Computed values

SrSnSb2 (P212121) | r²SCAN+rVV10 | ρ 5.53 g/cc | ΔE vs. competing phases 62 meV atom⁻¹ | atomization energy per atom 3.31 eV per atom
AlGe2N3 (Pmn21) | r²SCAN+rVV10 | net magnetization 0.00 Bohr magnetons per atom